Computed values

Formula  Symmetry  Case  Method  Remark  Formation enthalpy [eV atom⁻¹]  experiment
Pt3PdGe2Si2  Pm  -  r²SCAN  -  -0.6  -
NiCu2Be  P4/mmm  -  PBE  -  -0.1  -
KAlZr2O6  Amm2  -  PBEsol  -  -2.9  -
TiTaRuCo  Pmmm  -  PBEsol  -  -0.4  -
Ag2NiGeO4  Pmm2  -  PBEsol  -  -0.9  -
Al6Se5S  Cm  -  PBE+D3(BJ)  -  -0.7  -
PbGeO2  P4/nmm  -  LDA  -  -1.2  -
AuAlO2  R-3m  input structure in space group R-3m  PBEsol  -  -2.0  -
magnesium aluminum oxide  Imma  -  SevenNet-0+D3(BJ) (machine-learned potential)  -  -3.1  MgAl2O4 (Fd-3m): formation enthalpy = -3.4041 eV/atom (298.15 K, oxide melt solution calorimetry)
Pt2AuAg  Pmm2  -  PBEsol  -  0.0  -
Cu2RhCoAl4  P4/mmm  -  LDA  doubtful: it includes the strain energy of another functional's geometry  -0.5  -
AgYOS  Pmm2  -  PBE  -  -1.6  -
CuGaO2  R3m  -  PBE  -  -1.1  -
Sr3P2As4I4  P3m1  -  PET-OMAD-S (machine-learned potential)  doubtful: it relaxed to a cell whose proportions differ from the given one's by over 8%  -0.4  -
Pb3HgSe4  R-3m  -  PET-OMat-S (machine-learned potential)  -  -0.4  -
LiCNS  P63mc  -  PBE  -  -0.4  -
Ta2TiCN2  Pm  -  PBE  -  -0.9  -
W4HfCN4  R3m  -  MACE-MPA-0 (machine-learned potential)  -  -0.3  -
LiScCo4Se8  F-43m  -  LDA  -  -0.5  -
triiron silicide  Pm-3m  -  PET-OMat-S (machine-learned potential)  -  -0.3  Fe3Si (Fm-3m): formation enthalpy = -93.8 kJ/mol, or -0.243 eV/atom (298 K)
MnAgBr2  R3m  -  PBE  doubtful: it includes the strain energy of another functional's geometry  -0.1  -
Hg8WSSe6  P3m1  -  rVV10  -  0.2  -
ordered ZnS0.25Se0.75  Cm  -  MACE-MPA-0 (machine-learned potential)  -  -0.7  -
BaHfSb2  I4/mmm  -  PBE  -  -0.6  -
Al2NP  R3m  -  LDA  -  -0.8  -
ordered Sn0.25Si0.75O2  Immm  -  SevenNet-l3i5 (machine-learned potential)  -  -2.2  -
In2AlSb3  C222  -  LDA  doubtful: it includes the strain energy of another functional's geometry  -0.1  -
Co2AgCu  P-6m2  -  PBE  -  0.3  -
Li3RuCo2O6  C2/m  -  PBE+U  -  -1.8  -
Ta2NbN3  Amm2  -  PBEsol  -  -1.3  -
Ge3SSe2  I4/mmm  -  WC  doubtful: it includes the strain energy of another functional's geometry  -0.3  -
Na2H  P-3m1  -  LDA  -  -0.1  -